{"formula": "bilayer with Mo₀.₅W₀.₅Se₂ on top of BiITe", "xc": "HSE06 with a spin-orbit shift", "theoretical energy gap of BiITe [eV]": 0.974, "theoretical energy gap of Mo₀.₅W₀.₅Se₂ [eV]": 1.759}